DFT results

With DFT-r2SCAN, we obtain for an O atom (bonded to 4 Zn at 1.93 to 1.99 Å) in amorphous indium gallium zinc oxide with an atomic ratio of In:Ga:Zn = 1:1:4 (sample 6, generated by quenching, no defect introduced) (remark: such values missed their lab check; a learned potential made the glass) a quadrupole coupling C_Q of ¹⁷O of 1.17 MHz and a field-gradient asymmetry η of 0.57.

Calculations on Ca on Ga's site next to In on Ga's site in wurtzite GaN [P63mc] (charge 0, spin 1/2, about C1 symmetry, nucleus: Ca with 4 N at 2.20 to 2.26 Å, part of the defect, 2.26 Å from the atom with the most spin) with DFT-HSE06 (remark: the isotropic part lacks core polarization) yield an isotropic ⁴³Ca hyperfine coupling a of -12.1 MHz and an axial ⁴³Ca hyperfine coupling b (A∥ = a + 2b) of -7.07 MHz.

Calculations on N on Ge's site next to Sn on Ge's site in diamond-cubic Ge [Fd-3m] (at the measured lattice, charge +1, C3v symmetry, local vibrational mode: the highest of 2) with DFT-r2SCAN yield a harmonic wavenumber of 418 cm-1, a harmonic wavenumber (64-site cell, one k-point) of 424 cm-1 and a harmonic wavenumber (¹⁵N in place of ¹⁴N at the defect's N) of 405 cm-1.

Calculations on the aqueous cleavage of the Si-O bond of Si(OH)2-O in the ring Si(OH)2O(SiH2O) (a cluster model of strained SiO2) by HO2⁻ (keeping its O-O bond) (3 additional explicit water molecules, 1 M etchant, associative mechanism) with r²SCAN-D4/SMD//B3LYP-D4 (remark: this method missed its lab check) yield a Gibbs energy of the reactant complex relative to the separated reactants (25 °C) of -29.0 kJ/mol, a Gibbs energy of the first transition state relative to the separated reactants (Si-O forms, 25 °C) of 2.4 kJ/mol, a Gibbs energy of the intermediate relative to the separated reactants (adduct, 25 °C) of -50.6 kJ/mol, a Gibbs energy of the second transition state relative to the separated reactants (Si-O breaks, 25 °C) of -45.6 kJ/mol and a Gibbs energy of the product complex relative to the separated reactants (25 °C) of -104.8 kJ/mol.

With r²SCAN+rVV10, we obtain for acetylacetone (enol) adsorbed on diamond(111), with one H on each top C atom (adsorbed without dissociation, 1.14/nm²) a net Bader charge on the adsorbate of -0.03 e and a vacuum level shift on adsorption of -0.27 eV.

Calculations on an In atom (bonded to 6 O; 3.89 Å from the defect) at interstitial H (charge -1; as H on metal; nearest metals In at 1.8 Å, In at 2.3 Å, In at 2.5 Å, In at 3.1 Å and In at 3.1 Å) in a-InZnO (In:Zn = 5:1) with LAK on r²SCAN geometries (remark: such values missed their lab check, which had only other elements; a learned potential made the glass; usually not the lowest form at this charge; includes a lasting rearrangement of the glass) yield a quadrupole coupling C_Q of ¹¹⁵In of -226 MHz.

With HISS + one-dimensional multiphonon theory with HSE06 coupling, we obtain for the V_O-V_O associate in monoclinic HfO2 [#14] (4-fold Hf-coordinated O site (mean distance 2.20 Å) and 4-fold Hf-coordinated O site (mean distance 2.20 Å), total magnetic moment 1 μB for q = -1 and 0 μB for q = -2) (remark: the spin is unsure; other routes probably dominate; such values missed their lab check badly, and real capture can be far faster) a direct multiphonon capture cross-section at 300 K (electron capture at charge -1) of 1.2e-19 cm².

With DFT-HSE06, we obtain for an interstitial O2 molecule in amorphous In-Ga-Zn oxide (In:Ga:Zn = 1:4:1) (mean over sites beside voids) (remark: a learned potential made the glass; not checked against measurements, and a related check on crystals missed) an effective correlation energy U of 0.13 eV.

Calculations on a free-standing 1.91 nm diameter [110] nanowire of AlCo [#221] (102 atoms/cell, cell formula Al51Co51) with DFT-PBEsol yield a density of states at the Fermi level of 0.480 states/(eV atom).

Calculations on the reaction Si-O + HCl → Si-Cl + H-O of one molecule with one Si-O bond in borophosphosilicate glass with three B and two P to 14 Si (modelled as Si28B6P4O75) (at one 1.61 Å bond picked as typical, with the attacked Si bonded to 4 O, and the leaving O to 2 Si at an angle of 147° to the bond) with r²SCAN+rVV10 (remark: this method missed its lab check on reaction energies; the glass is a bond-switching model) yield a reaction energy (from the free gas and the empty glass, negative if favourable) of 1.17 eV.

With PBEsol on r²SCAN+rVV10 geometries, we obtain for the 8-formula-unit perovskite BaZrO3 cell containing 1 In in place of Zr and 1 H on interstitial sites (configuration: lowest-energy found, stress: none, space group: Pm, axes: pseudocubic (a ≤ b ≤ c)) (remark: this method missed its lab check) an optical permittivity along a of 4.83, an optical permittivity along b of 4.78 and an optical permittivity along c of 4.87.

With r²SCAN+rVV10 on rescaled rev-vdW-DF2 geometries, we obtain for N in a subsurface interstitial site below the Al-terminated (110) face of TiAl in the γ phase (indices of the four-atom cell, 1.5 N atoms/nm², most stable site up to 2.15 Å deep) (remark: the same calculation in rev-vdW-DF2 missed its lab check on pure metals; the slab may have a lower magnetic state) an absorption energy (N taken from gaseous NH3 minus 3/2 H2, negative if exothermic) of -1.46 eV and an energy relative to N on the surface of -0.25 eV.

Calculations on the Pt_Hf defect in HfO4Zr [#7] (polar orthorhombic phase, Hf and Zr in alternate (001) planes, charge -3, spin 1/2, about C1 symmetry, nucleus: O with 2 Zr at 2.08 to 2.13 Å and 1 Hf at 2.14 Å, 2.71 Å from the atom with the most spin) with r²SCAN on HSE06 geometries (remark: this charge is never the stable one; in a test radical the isotropic part was over 25% off the all-electron value) yield an isotropic ¹⁷O hyperfine coupling a of -9.38 MHz and an axial ¹⁷O hyperfine coupling b (A∥ = a + 2b) of -1.35 MHz.

With r²SCAN+rVV10, we obtain for a shorted capacitor of polar (Pca21) Hf0.5Zr0.5O2 (001) between Ti-ended TiN(111) electrodes (8 cation planes thick, ordered alloy, rock-salt TiN strained to fit the film, abrupt single-domain model, polarization counted from cubic fluorite, with 1/2 O removed for each outermost cation at its top interface, polarized away from the top interface) (remark: not checked against measurements; the film became distorted at an interface) an out-of-plane electric field in the film (negative if it opposes the polarization) of -4.0 MV/cm.

With r²SCAN+rVV10//rev-vdW-DF2, we obtain for H2 adsorbed on Mo(110) precovered with 6.2 I per nm² (1.12 nm² cell) (remark: the same calculation in rev-vdW-DF2 missed its lab check on clean surfaces) an adsorption energy (negative if bound) of -0.24 eV.

With DFT-PBEsol, we obtain for P42/nmc tetragonal HfO2:(La,H), La on 6.25% of cation sites, H on 3.12% of anion sites (zero pressure, one Hf30La2O62H2 SQS) (remark: the same calculation in r2SCAN+rVV10 missed its lab check; the tetragonal cell is distorted, and is tetragonal only on average) a mean static permittivity (at fixed strain) of 38.2, a lowest principal static permittivity (at fixed strain) of 29.8, a middle principal static permittivity (at fixed strain) of 39.6 and a highest principal static permittivity (at fixed strain) of 45.2.

Calculations on Cu(dmap)2 adsorbed on Al-terminated θ-CuAl2(001) precovered with 2.7 C2H5 per nm² (1.83 nm² cell, dmap: 1-dimethylamino-2-propoxide) with rev-vdW-DF2 (remark: the surface itself rearranges; an adsorbed state may be short-lived) yield a longest C-N bond length within the adsorbate of 1.49 Å and a Cu-N bond length within the adsorbate of 2.07 Å.

Calculations on an ordered monolayer of the amine C18H39N (R-NH2 → RNH2*, R = octadecyl) on clean α-Al2O3(1-102) surface (molecules packed at 4.11 per nm², 1 to a cell) with rev-vdW-DF2 yield a number of gauche bonds in the tails of 0 per cell, a mean number of bonds to the surface of 1 per molecule and a bond length from the molecule's N to the surface's Al of 2.02 Å.

Calculations on an O atom (bonded to 1 In and 2 Ga at 1.85 to 2.10 Å) in a-InGaO (In:Ga = 1:2) (sample 6, generated by quenching, no defect introduced) with HSE06 on r²SCAN geometries (remark: such values missed their lab check; a learned potential made the glass) yield a quadrupole coupling C_Q of ¹⁷O of 4.20 MHz.

With r²SCAN+rVV10, we obtain for the etch step (*Ge)(*Si)Si(OH)2 + H2O(g) + H2O(g) → (*Si)Si(OH)3 + *GeH + H2O(g) (H2O breaking the Si-Ge back bond, with a second H2O as the proton's relay; once the site has reacted with 1 H2O) on H-terminated Si0.5Ge0.5(100)-(2×1) with one H per dimer atom (at the Si (initially O 1.64/1.65 Å, Si 2.36 Å, Ge 2.40 Å) where the 2.40 Å bond breaks, 1.22 nm² cell area) (remark: this method missed its lab check on barriers; one random arrangement of the alloy) an activation barrier (from the adsorbed state) of 1.20 eV, a transition-state energy (relative to the separated reactants) of 0.10 eV and a reverse barrier (from the adsorbed products) of 1.15 eV.

Calculations on Ca on Y's site next to Hf on Y's site in cubic Y2O3 [Ia-3] (charge +1, spin 1/2, on the Y site with 6 O at a mean 2.28 Å and the Y site with 6 O at a mean 2.28 Å, about C1 symmetry, nucleus: Y with 6 O at 2.17 to 2.53 Å, 2.53 Å from the atom with the most spin) with r²SCAN on HSE06 geometries (remark: the isotropic part lacks core polarization) yield an isotropic ⁸⁹Y hyperfine coupling a of 7.88 MHz and an axial ⁸⁹Y hyperfine coupling b (A∥ = a + 2b) of -1.87 MHz.

Calculations on the intermediate in the aqueous cleavage of the Si-O bond of SiH3-OH by water (3 further explicit waters, in pure water, associative path; at this point: adduct) with B3LYP-D4/C-PCM yield a Si-O distance (bond to the leaving group) of 1.847 Å.

Calculations on interstitial Al at the C core of the Lomer edge dislocation in CSi [#216] (Burgers vector 1/2⟨110⟩, line along ⟨110⟩, glide plane (001), core structure: 5/7 ring, one defect per 12.3 Å of line) with DFT-r2SCAN (remark: not checked against measurements; the crystal between the cell's cores is strongly sheared) yield a transition level above the bulk valence band (+3/-1, at the core) of 0.93 eV.

Calculations on a Ga atom (bonded to 4 O; 2.33 Å from the defect) at interstitial H (charge -1; as a hydroxyl; nearest metals Ga at 2.2 Å, Ga at 2.3 Å, Ga at 2.3 Å, Ga at 2.6 Å and Ga at 2.7 Å) in a-InGaO (In:Ga = 1:5) with HSE06 on r²SCAN geometries (remark: such values missed their lab check; a learned potential made the glass; metals trap two of the electrons, and in HSE06 such forms are almost never as stable as charge +1; includes a lasting rearrangement of the glass) yield a quadrupole coupling C_Q of ⁷¹Ga of -17.6 MHz.

With r²SCAN with half a core hole, we obtain for an O atom (neighbours Ga at 1.86 Å (which has 5 O), In at 2.02 Å (4 O), In at 2.20 Å (6 O)) in a-InGaO (In:Ga = 3:1) (non-defective cell, melt-quench realization 7, spectrum broadened by 1 eV, photon energies calibrated using the experimental ZnO peak) (remark: not checked against measurements; a learned potential made the glass) a peak cross-section of the O K-edge absorption (1st of 3 peaks) of 0.76 Mb, a peak cross-section of the O K-edge absorption (2nd of 3 peaks) of 0.81 Mb and a peak cross-section of the O K-edge absorption (3rd of 3 peaks) of 1.01 Mb.

Calculations on the reaction Fe* + 3 F* + 2 Hacac(g) → Fe vacancy + FeF(acac)2(g) + 2 HF(g) at a top Fe atom (originally bonded to 5 F) on FeF3(01-12) at its fivefold site (1.33 nm² surface cell) with HSE06-D3(BJ)//r²SCAN+rVV10 (remark: r2SCAN+rVV10 missed its lab check on which materials etch) yield an overall reaction energy per atom removed of 3.20 eV.

With TASK on r²SCAN geometries, we obtain for Sb-doped anatase TiO2 (I41/amd) with 6.25% of the Ti sites substituted (1.8×10²¹ cm⁻³) (neutral dopants in a periodic supercell, undoped r2SCAN lattice parameters, without SOC) (remark: the same calculation in HSE06 missed its lab check) an optical effective mass (undoped host with as many electrons in rigid bands) of 1.13 m_e and a unscreened plasma energy (undoped host with as many electrons in rigid bands) of 1.50 eV.

Calculations on a free-standing 0.83 nm thick (110) film of OsSi [#221] (4-monolayer film, J ∥ [001], 300 K) with RPBE on rescaled r²SCAN geometries (remark: not checked against measurements) yield a ballistic conductance per width (Fermi level shifted by -0.2 eV) of 8.38 G₀/nm, a ballistic conductance per width (Fermi level shifted by -0.1 eV) of 7.83 G₀/nm, a ballistic conductance per width (Fermi level shifted by +0.1 eV) of 8.56 G₀/nm and a ballistic conductance per width (Fermi level shifted by +0.2 eV) of 8.19 G₀/nm.

Calculations on the removal of one surface atom as RhF3(g) on F-adsorbed Rh(111) (θ = 5.4 F/nm², initially adsorbate-free surface) (0.75 nm² surface cell) with rev-vdW-DF2//r²SCAN+rVV10 (remark: not checked against measurements; an upper bound; its electronic state is in doubt; r2SCAN+rVV10's magnetism here may be an artefact) yield a removal energy (at the easiest site found, with any ligands taken from the surface) of 5.28 eV.

Calculations on Mo on Hf's site in a stack of monoclinic HfO2(010) between Mo(110) electrodes (monoclinic HfO2 region, 10.4 Å away from the last atomic plane of the electrode at interface 1, bonded to 7×O, 9.4×10¹³ cm⁻²) with LAK (remark: one site in one model) yield a charge state at the electrode's Fermi level of -1 e, a number of Bader electrons that the electrode gains from the defect of -0.26 and a Bader charge of the Mo atom of 1.99 e.

With DFT-r2SCAN, we obtain for the As_N defect in wurtzite AlN [#186] (spin magnetic moments of 2 and 1 μB in charge states +2 and +1, respectively) (remark: the spin is unsure) a mass-weighted displacement ΔQ between the charge states (+2/+1) of 1.51 amu^½ Å and a largest displacement of an atom between the charge states (+2/+1) of 0.14 Å.

With DD-RSH-CAM, we obtain for Bi on Zn's site in MgZn7Se8 [F-43m] (an ordered alloy, on the 4b site with 4 Se neighbours at a mean 2.47 Å) (remark: a charge may not be stable; a lower state may be missing; a further charge may be stable) a highest stable charge of 2 e.